{"formula": "ordered In₀.₂₅Al₀.₇₅As", "sg": "P-43m", "case": "Kᵢ, ordered alloy", "xc": "DD-RSH-CAM", "nearest-neighbour K–Al distance, charge state +1 [angstrom]": 2.77}
{"formula": "ordered Ga₀.₇₅Al₀.₂₅P", "sg": "P-43m", "case": "Kᵢ, ordered alloy", "xc": "r²SCAN", "nearest-neighbour K–Al distance, charge state +1 [angstrom]": 2.63}